crystal, space group, case, method, remark, result
gas-phase reaction TaCl₂F₃ + HCl → TaCl₃F₂ + HF, -, -, PW6B95-D3(BJ)//ωB97X-D3(BJ), the same calculation in ωB97M-V missed its lab check on transition metals' reaction enthalpies, Δ_rH(298 K) 25.9 kJ/mol
4H-SiC, P63mc, "Si on C's site next to Ti on Si's site, 4H polytype, charge -1, spin 1/2, on the quasi-cubic site of C and the quasi-cubic site of Si, about Cs symmetry, nucleus: Si with 3 Si at 2.17 Å and 1 Ti at 2.35 Å, part of the defect, 2.35 Å from the atom with the most spin", HSE06, the isotropic part lacks core polarization, eigenvalue of A(²⁹Si) closest to zero 27.2 MHz; ²⁹Si hyperfine parameter A_2 (principal values ordered by magnitude) 28.0 MHz; largest-magnitude principal value of the ²⁹Si hyperfine tensor 28.9 MHz
nitrogen vacancy near the Al₂SiO₅/GaN(0001) interface, -, "6.1 Å into GaN from interface 2, N-face GaN (000-1) / Al₂SiO₅, 4-fold Ga coordination", r2SCAN, one site in one model; the same calculation in HSE06 missed its lab check, "effective electron correlation energy, U_eff, of the defect in charge state +1 2.46 eV; effective electron correlation energy, U_eff, of the defect in charge state 0 -0.06 eV"
clean (100) surface of germanium with p(2×2) ordering of buckled dimers, -, "C atom (bonded to H and 2 C; one of 4 alike) of intact adsorbed benzotriazole, adsorption density 0.78 nm⁻²", r2SCAN on r2SCAN+rVV10 geometries, "less sure, as electrons probably drifted into a level that the hole pulls down", q_Bader(C) with the core hole (hole charge included) -1.22 e; Bader electron gain ΔN of the adsorbate in response to core ionization (overestimates the transferred charge) 0.22
"θ-TaN(0001), with a full layer of NH in the places of the next N", -, "Si atom (in C3H9Si; bonded to 3 C, and to N of the surface) of the adsorbed product of the step N-H* + SiMe3(NMe2) → N-SiMe3* + HNMe2, adsorption density 1.12 nm⁻²", PBEsol ΔSCF on r2SCAN+rVV10 geometries, "its lab check passed, but had no case like this; an idealized termination; the program warned about the relaxation's electronic state; the slab is probably too thin, so it may be 0.4 eV off; the product may have lower forms; the hole is probably overscreened in this small cell", "binding energy of the Si 2p3/2 photoemission line (zero at the Fermi level, calibrated using one measured line) 100.51 eV"
2H-WS2, P63/mmc, "N on S's site next to a vacancy of S, 2H polytype, at the measured lattice, charge -1, C1 symmetry, atom: the defect's N, with 3 W as neighbours", r2SCAN, -, "highest single-atom vibrational wavenumber with all other atoms frozen 604 cm⁻¹; ν̃_E (intermediate-stiffness axis, all other atoms fixed) 594 cm⁻¹; lowest vibrational wavenumber from the single-atom partial Hessian (all other atoms frozen) 538 cm⁻¹"
"C-doped BAs (F-43m, 3.12% of B sites substituted, 1.1×10²¹ cm⁻³)", -, "periodic neutral impurities, r2SCAN lattice of the undoped host, spin-orbit coupling neglected", r2SCAN, not checked against measurements, "root-mean-square matrix element for electron scattering by dopants, multiplied by the cell volume, at wavevector transfer 0.66 Å⁻¹ and 0.01 eV from the band edge 52 eV Å³"
F⁻ attack on a TaO(OH)₂-OTaO(OH)₂ cluster representing Ta₂O₅ with Ta–O bond rupture in aqueous medium, -, "alternative path (not the lowest found) with the incoming ligand adding to the metal first, 3 extra explicit waters, 1 M etchant", ωB97M-V/SMD//B3LYP-D4, "this method missed its lab check; the metal has fewer neighbors than in many solids, so may react far more easily than its film; the metal may hold too few waters; ωB97M-V's barriers on metals are below measured ones; forms with a further bridge, which can be much lower, were left out", Gibbs free energy barrier at 25 °C (largest rise from the reactants or any preceding minimum) 73.6 kJ/mol